Computed values

formula	symmetry	method	result
BeCo2(112) surface	No. 140	r²SCAN	work function 4.48 eV
Sn2Sr	No. 166	r²SCAN	shear modulus 24 GPa; Young's modulus 61 GPa